Crystal, Space group, System, experiment, Theory, Remark, Result
BaAgSeF, Cmme, -, -, r²SCAN, -, density 5.98 g/cm³; energy above competing phases 26 meV/atom; cohesive energy 4.32 eV/atom
CsCaPd4As4, P4/mmm, -, -, GGA-PBE, -, volume 23.1 Å³/atom
Cs3InV2O8, P-3m1, -, -, r²SCAN, -, formation energy -2.39 eV/atom
delta-tungsten carbide, -, -, "formation enthalpy -40 kJ/mol (α, single crystal)", r2SCAN+rVV10, -, formation energy -0.21 eV/atom
Au–BeTe–GaAs(110) heterostructure with 3 atomic planes of BeTe, -, -, -, our DFT code (LDA), -, electron barrier 1.21 eV; log10 of the density of mid-gap states 13.61 per eV and cm²; work of separation 1.57 J/m²
Li2CaCu3, P6/mmm, -, -, r²SCAN, -, formation energy 0.01 eV/atom
CaBiO2Cl (0001) surface, R-3m, -, -, "DD-RSH-CAM, with the vacuum from r2SCAN+rVV10", -, ionisation energy by DD-RSH-CAM 10.37 eV; electron affinity by DD-RSH-CAM 6.13 eV
FeCoP4, P2/m, -, -, r²SCAN, -, density 5.15 g/cm³; energy above competing phases 33 meV/atom; cohesive energy 4.28 eV/atom; states at Fermi level 0.12 per eV per atom
Tl2BrF, R-3m, -, -, r2SCAN+rVV10, -, volume 27.1 Å³/atom
RhIr6Al, Fm-3m, interstitial hydrogen atom (H_i), -, r²SCAN, -, binding energy of one added H atom -0.74 eV; volume that one added H atom takes up 2.7 Å³; change of the cell's net moment with one H atom added 0.00 μB
ilmenite-type zinc metatitanate, -, -, -, r2SCAN+rVV10, -, volume 10.2 Å³/atom
RaWOS3, P1, -, -, r2SCAN+rVV10, -, net magnetic moment 0.00 μB/atom
TaC/HfO2 (2.4 nm)/SiO2 (0.4 nm) with 2 C and 1 N in the oxygen plane, -, -, -, our DFT code (r2SCAN), -, threshold voltage 0.317 V; channel charge 6.80 10¹²/cm²; effective work function 4.52 eV
"silicon (dopant: boron, concentration: 10^15 atoms/cm³, growth temperature: 850 °C)", -, -, -, VASP (PBEsol with hybrid band edges), -, log10 of the holes per cm³ 15.00; supersaturation -1.10 eV
Ba2GeSi, Pmmn, -, -, GGA-PBE, -, net magnetic moment 0.00 μB/atom
Yb2Pd2Cd, P4/mbm, (310) surface, -, r²SCAN, -, work function 3.48 eV
"ZrO2: monoclinic ZrO2 with 3 C and 1 H added, and 2 O removed, in charge state +1, structure 88fd64", -, -, -, r²SCAN, -, energy from the start -6.47 eV
Au/Pt(111) surface strained by −1.5%, -, -, -, our DFT code (PBE), -, d-band centre -3.39 eV; lowest exchange energy with the second layer 0.27 eV; overpotential of oxygen reduction 0.790 V; dissolution potential 1.57 V
Zr2Al5Sn, P4/mmm, -, -, r²SCAN, -, computed band gap 0.00 eV
LiTl2InCl6, I4/m, -, -, perturbation theory for the dielectric response (r2SCAN), -, electronic permittivity behind the polarons 3.68
La2Ni2Zn, C2/c, (100) surface, -, RPBE, -, barrier to splitting gaseous N2 in RPBE 0.00 eV; barrier to splitting adsorbed N2 in RPBE 0.46 eV; adsorption energy of whole N2 in RPBE -0.90 eV; energy of N2's fragments side by side in RPBE -2.14 eV
KLiS, P4/nmm, -, -, HSE, -, computed band gap 4.17 eV
LiZnVS4, I-4, (101) surface, -, r2SCAN+rVV10, may be polar, surface energy 0.38 J/m2
lithium hexahydridoplatinate(IV) (Li2PtH6), Fm-3m, -, -, r²SCAN, -, density 4.77 g/cm³; energy above competing phases -52 meV/atom; cohesive energy 2.96 eV/atom